Calculated properties

formula & symmetry & case & functional & remark & result \\
\hline
amorphous 1:2:1 indium-gallium-zinc oxide & - & Zn atom (bonded to 3 O; to 4 O without the defect; 2.33 Å from the defect) at an O vacancy holding one H (charge +1; as H on metal; the missing O was bonded to 1 In, 1 Ga and 1 Zn; nearest metals Ga at 1.8 Å, Zn at 2.3 Å, In at 2.6 Å, Ga at 3.2 Å and Zn at 3.3 Å) & DFT-r2SCAN & not checked against measurements; a learned potential made the glass; without the cell's charged background, about 0.2 eV higher per unit of positive charge; with the core hole its sign may differ & initial-state ΔBE(Zn 1s) vs. the Zn mean in the defect-free film 0.99 eV; Zn 1s BE shift (initial state only, same atom, defective minus pristine) 0.93 eV \\
cubic Y$_2$O$_3$ & - & nearest-neighbor Zr$_\text{Y}$–H$_\text{i}$ pair, charge -1, spin 1/2, on the Y site with 6 O at a mean 2.28 Å, about C1 symmetry, nucleus: Y with 6 O at 2.25 to 2.35 Å, 3.78 Å from the atom with the most spin & DD-PBE0 on HSE06 geometries & hardly checked against measurements for such a metal; the isotropic part lacks core polarization & ⁸⁹Y Fermi contact coupling a$_{iso}$ -3.45 MHz; axial component b of the ⁸⁹Y hyperfine tensor (where A∥ = a + 2b) -1.41 MHz \\
Ge & Fd$\bar{3}$m & B interstitial at the 90° Shockley partial dislocation, Burgers vector 1/6⟨112⟩, line along ⟨110⟩, glide plane (111), core structure: glide set, with the double-period reconstruction, one defect per 16.1 Å of line & DFT-r2SCAN & - & nearest-neighbour distance of B in the bulk, charge state +1 1.93 Å; Löwdin charge of B in the bulk, charge state +1 -0.41 e \\
amorphous In-Ga-Zn oxide (In:Ga:Zn = 2:1:3) & - & In atom (bonded to 6 O at 2.09 to 2.39 Å), defect-free, quenched sample 5 & LAK on r²SCAN geometries & such values missed their lab check, which had only other elements; a learned potential made the glass & ¹¹⁵In quadrupolar coupling constant C_Q -182 MHz \\
a-GeSe$_2$ & - & one H2 molecule, at one cell's lowest site, centred 3.4 Å from the nearest atom of the undisturbed glass, closest contact H to Se 3.24 Å & PBE0-D3(BJ) on r²SCAN+rVV10 geometries & not checked against measurements; a learned potential made the glass & energy of solution from the gas phase (negative if energetically favourable) -0.15 eV \\
N_O centre near the interface of Al$_2$O$_3$-capped GaN(0001) & - & 0.8 Å into the amorphous Al2O3 from interface 1, the Ga face, (0001), of GaN against Al2O3, at a site bonded to 2 Al + 1 Ga & DFT-HSE06 & one site in one model; this method missed its lab check & effective U for charge state 0 0.29 eV \\
reaction Cu(P(CH3)3)(acac)* → Cu(acac)* + P(CH3)3* on Al/Cu-terminated θ-CuAl2(101) & - & acac: acetylacetonate & RPBE//rev-vdW-DF2 & this method puts whole depositions too far uphill & reaction energy for separately adsorbed reactants and products -0.69 eV \\
monoclinic ZrO$_2$ & - & nearest-neighbor F$_\text{O}$–Y$_\text{Zr}$ pair, charge +1, spin 1/2, on the O site with 3 Zr at a mean 2.09 Å, about C1 symmetry, nucleus: F with 2 Zr at 2.13 to 2.29 Å and 1 Y at 2.23 Å, part of the defect, 2.82 Å from the atom with the most spin & r²SCAN on HSE06 geometries & in a test radical the isotropic part was over 25% off the all-electron value & ¹⁹F isotropic hfc constant 2.82 MHz; anisotropic hf coupling A$_{aniso}$ of ¹⁹F (A∥ = A$_{iso}$ + 2A_aniso) 6.21 MHz \\
gaseous BMe2(iPr) & - & name: isopropyldimethylborane & binary-encounter-Bethe (BEB) theory on G0W0 levels//ωB97X-D3(BJ) & not checked against measurements & peak position of the electron-impact ionization cross section 71 eV \\
reaction Ru(dmbd)(CO)3* → Ru(dmbd)(CO)2* + CO* on Al-terminated RuAl(100) precovered with 14.9 Al per nm² & - & 1.61 nm² cell, dmbd: 2,3-dimethylbutadiene & optB88-vdW//rev-vdW-DF2 & the same calculation in rev-vdW-DF2 missed its lab check on clean surfaces' barriers; the surface itself rearranges; an adsorbed state may be short-lived; the saddle has no imaginary mode on a rigid slab; the layer is metastable; the saddle is mainly another motion than the bond's breaking & activation barrier relative to the adsorbed reactant 0.83 eV \\
AuAl$_2$ & Fm$\bar{3}$m & Ge$_\text{Al}$, rich limits set by the pure elements or spontaneous vacancies, ignoring other compounds & optB86b-vdW on r²SCAN geometries & not checked against measurements & heat of solution of bulk germanium at the Au-rich limit 0.28 eV; heat of solution of bulk germanium at the Al-rich limit 0.94 eV \\
initially bare Rh(100), after adsorbing 20.9 F per nm² & - & 1.15 nm² cell & r²SCAN+rVV10 & a rebuilt layer, which a real surface needn't reach; its electronic state is in doubt; r2SCAN+rVV10's magnetism here may be an artefact & q_Rh from Bader analysis before modification, averaged over surface Rh that will bond to 2 added F -0.04 e; average Bader charge on surface Rh atoms with 2 added F, after surface modification 0.48 e; starting mean length of the surviving Rh–Rh back bonds at surface Rh to which 2 added F will be bonded 2.648 Å; mean bond distance from surface Rh carrying 2 added F to its back-bonded Rh neighbors, intact bonds, after modification 2.686 Å \\
Zn$_2$SnO$_4$ (P$_{4122}$):Sb_Sn 12.5%, 1.5×10²¹ cm⁻³ & - & periodic array of neutral dopants, at the undoped r2SCAN lattice, no spin-orbit coupling & HSE06 on r²SCAN geometries & this method missed its lab check & c-axis electron conductivity mass of the pristine host under equivalent rigid-band n-type doping 0.449 m_e; optical effective mass perpendicular to the c axis (undoped host, rigid bands, same electron concentration) 0.457 m_e \\
α-GaN & - & Hg$_\text{Ga}$, charge +1, spin 1, about Cs symmetry, nucleus: Ga with 4 N at 1.93 to 1.94 Å, 1.94 Å from the atom with the most spin, mean of 2 alike & r²SCAN on HSE06 geometries & the isotropic part lacks core polarization; in a test radical the isotropic part was over 25% off the all-electron value & ⁶⁹Ga isotropic hyperfine coupling -41.6 MHz; dipolar hyperfine coupling T(⁶⁹Ga) (A∥ = A$_{iso}$ + 2T) 0.82 MHz \\
Ni2Al3 & P-3m1 & B migration by the interstitial mechanism, at rest B takes a site of Ni and pushes that atom out & r²SCAN+rVV10 on rescaled r²SCAN geometries & not checked against measurements; the lowest interstitial has a host atom off its site, which may take a high barrier to reach; in the undisturbed crystal it would dissolve less, bind to vacancies more strongly and perhaps move faster; reaching this path from the most stable site may cost more & energy barrier to diffusion parallel to the (001) plane uncorrected for zero-point vibrations 0.93 eV; migration energy E$_m$ within the (001) plane including r2SCAN ZPE 0.93 eV \\
the aqueous cleavage of the Ta-O bond of TaO(OH)2-OTaO(OH)2 (a cluster model of Ta2O5) by F⁻ & - & 3 further explicit waters, etchant at 1 mol/L, a path on which the metal first binds the new group & ωB97M-V/C-PCM//B3LYP-D4 & this method missed its lab check; includes the metal's uptake of water; the metal may hold too few waters; forms with a further bridge, which can be much lower, were left out & Gibbs energy change ΔG for forming the prereaction complex from the separated reactants at 25 °C -113.6 kJ mol⁻¹; ΔG‡(TS1) vs. separated reactants (Ta–F formation, 25 °C) -108.6 kJ mol⁻¹; Gibbs free energy change from the separated reactants to the bond-intact intermediate bearing a new non-water ligand on the metal center at 25 °C -175.1 kJ mol⁻¹; relative free energy of TS2 at 25 °C (Ta-O cleavage, separated reactants taken as zero) -99.9 kJ mol⁻¹ \\